We ran scalar-relativistic r2SCAN on the isolated neutral Fe–La diatomic system (lowest electronic state found, spin-unrestricted) and found that its net number of unpaired spins at a separation of 0.3 Å is 3, its net number of unpaired spins at a separation of 0.35 Å is 1, its net number of unpaired spins at a separation of 0.4 Å is 1, its net number of unpaired spins at a separation of 0.45 Å is 3, its net number of unpaired spins at a separation of 0.5 Å is 3 and its net number of unpaired spins at a separation of 0.6 Å is 1.
When the isolated neutral Na–Pb diatomic system (lowest electronic state found, spin-unrestricted) is calculated with scalar-relativistic Hartree-Fock (remark: unlike r2SCAN's), the net number of unpaired spins at a separation of 0.25 Å is 3 and the net number of unpaired spins at a separation of 1 Å is 3.